{"formula": "diffusion of the pair of substitutional Zn and a vacancy on Si sites along the (211) twin boundary in C11b MoSi2", "xc": "GGA-PBEsol", "remark": "not checked against measurements; may be too low, as the bulk's cell is small", "ΔE_seg (reference: same defect in bulk MoSi2, negative = segregation favored) [eV]": -2.22}